formula, space group, system, method, result
CoPt, -, "(001) film, about 7 Å thick, with Pd for the outermost Pt", r2SCAN meta-GGA, net magnetization 1.1 μ_B/atom
ZrTi2Al5, C2/m, "neutral point defect Al_Ti, supercell size: 32 atoms, reference: pure elements", r2SCAN meta-GGA, ΔEf 0.4 eV